Calculated properties

r2SCAN+rVV10 predicts that a vacuum-separated HfO₂ (101) slab containing 8 cation planes and constructed from the non-centrosymmetric orthorhombic structure (space group Pca2_1) (polar axis ∥ c, 3 O_ads (peroxide)/36 Å² on each face) (remark: not checked against measurements; includes the effect of the field from its faces' net charge) has an excess stress per surface in the direction of the 5.01 Å cell edge (positive values tensile) of -1.86 N/m, an excess stress per surface transverse to the 5.01 Å cell edge (positive values tensile) of 4.28 N/m and an absolute in-plane excess shear stress per surface parallel to the 5.01 Å cell edge of 0.76 N/m.